DFT results

PBE0-D3(BJ)//ωB97X-D3(BJ) gives the gas-phase dissociative electron attachment e⁻ + SiF(OMe)3 → Si(OMe)3⁻ + F (remark: not checked against measurements) a reaction threshold energy from thermochemistry at 0 K of 5.49 eV.

B2GP-PLYP-D3(BJ)//ωB97X-D3(BJ) gives the gas-phase dissociative ionization e⁻ + InH2(hmds) → InH2 + hmds⁺ (rearranged) + 2 e⁻ (hmds: bis(trimethylsilyl)amido) (remark: not checked against measurements) a reaction threshold energy from thermochemistry at 0 K of 9.22 eV.

rev-vdW-DF2 gives the dissociation of adsorbed Ta(CH3OH)(CH3O)N to adsorbed Ta(CH3O)N and CH3OH on N-terminated ε-TaN(10-11) (remark: this method missed its lab check; the barrier may be far too high, as the path may not begin at the reactant's lowest pose) an activation energy from the adsorbed reactant of 0.70 eV.

scalar-relativistic LDA gives the B + Nb system (two neutral atoms in free space) (lowest electronic state found, classical scattering by the repulsive part of the potential, by centre-of-mass energy) (remark: not checked against measurements) a diffusion cross section at 100 eV of 2.32 Å², a diffusion cross section at 300 eV of 1.33 Å², a diffusion cross section at 1000 eV of 0.602 Å² and a diffusion cross section at 3000 eV of 0.255 Å².

DD-PBE0 on HSE06 geometries gives interstitial Ti in beta-Si3N4 (space group P63/m) (charge +1, spin 3/2, about S6 symmetry, nucleus: Si with 4 N at 1.71 to 1.76 Å, 2.82 Å from the atom with the most spin, mean of 6 alike) (remark: the isotropic part lacks core polarization) a Fermi-contact hyperfine coupling a for silicon-29 of -0.15 MHz and an A_dip(²⁹Si) (A∥ = A_iso + 2A_dip) of -0.83 MHz.

B2GP-PLYP-D3(BJ)//ωB97X-D3(BJ) gives the gas-phase EI fragmentation pathway PHCl2 + e⁻ → PHCl + Cl⁺ + 2e⁻ (remark: not checked against measurements) a reaction threshold energy from thermochemistry at 0 K of 16.12 eV.

r²SCAN+rVV10//rev-vdW-DF2 predicts that CH2C(CH2)NH2* decomposition to CH2C(CH)NH2* + H* over Mo/N-terminated β-Mo2N(001) (remark: the same calculation in rev-vdW-DF2 missed its lab check; the program warned about an electronic state) has an activation energy from the adsorbed reactant of 0.51 eV.

r²SCAN+rVV10 predicts that monoclinic (P21/c) Hf0.5Zr0.5O2 with Nb on 12.5% of cation sites and N on 6.25% of anion sites (stress-free, one quasi-random Hf14Zr14Nb4O60N4 cell) has an effective coordination number of oxygen of 3.4, a mean bond distance of O to its bonded neighbours of 2.126 Å, an effective coordination number of nitrogen of 3.6 and a mean bond distance of N to its bonded neighbours of 2.112 Å.

HISS predicts that an O vacancy in amorphous Ga-Zn oxide (Ga:Zn = 2:1) (168-atom sample no. 7, Fermi level at the conduction band minimum, against ½O2) (remark: a learned potential made the glass; not checked against measurements; the highest saddle's energy is only estimated; corrected for the glass's own relaxation) has a sum of the lowest formation energy and the long-range migration barrier, charge +2 of 5.83 eV.

r²SCAN+rVV10 gives wurtzite AlN (stress-free) (remark: the same calculation in HSE06 missed its lab check) a calculated Eg of 4.89 eV.

ωB97X-D3(BJ) gives the reactant complex of the gas-phase protolysis NiCp2 + N2H4 → Ni(NH2NH)Cp + CpH (triplet) a ΔS(298 K, 1 bar) relative to separated reactants of -114.4 J/(mol K), a total Hirshfeld charge of the reactant 1 fragment of -0.01 e and an excess of spin-up over spin-down electrons on the first reactant's atoms of 2.00.

DFT-r2SCAN gives iridium diffusion via vacancies in Ir (path: a nearest-neighbour hop) (remark: the same calculation in PBEsol missed its lab check) a lowest principal value of the elastic dipole difference, saddle point minus orientation-averaged ground state (positive = expansive) of -1.8 eV, a ΔP2 (ΔP1 ≤ ΔP2 ≤ ΔP3), principal values of the saddle-point elastic dipole minus the orientation-averaged ground-state dipole, positive = expansive of 6.2 eV and a maximum eigenvalue of the elastic dipole difference P_saddle − ⟨Pgs⟩, with ⟨ ⟩ the average over orientations (positive = expansive) of 20.7 eV.

rev-vdW-DF2 gives SiBrCl3(ads) → SiBrCl2(ads) + Cl(ads) on Si-terminated NbSi2(10-12) (remark: this method missed its lab check) an activation energy from the adsorbed reactant of 0.41 eV and a transition-state energy relative to the gas-phase reactant of -0.03 eV.

PBEsol on r²SCAN+rVV10 geometries gives an unsupported 5-cation-layer ZrO2 (111) slab cleaved from the monoclinic P21/c phase (with 3 HCl taken up on each face per 49 Å² cell) (remark: not checked against measurements; sensitive to the arrangement of H) an abs(E_vac(top face) − E_vac(bottom face)) of 0.00 eV.

ωB97M-V//ωB97X-D3(BJ) gives dissociative electron attachment to gas-phase GaCl(OH)2 yielding Ga(OH)2⁻ + Cl (remark: not checked against measurements) a reaction threshold energy from thermochemistry at 0 K of 2.17 eV.

r²SCAN+rVV10//rev-vdW-DF2 predicts that SiH2CH3(ads) on Si-terminated MoSi2(112), tetragonal phase (remark: the same calculation in rev-vdW-DF2 missed its lab check) has a formation energy taking CH4(g), SiH4(g) and H2(g) as reference states of -0.67 eV.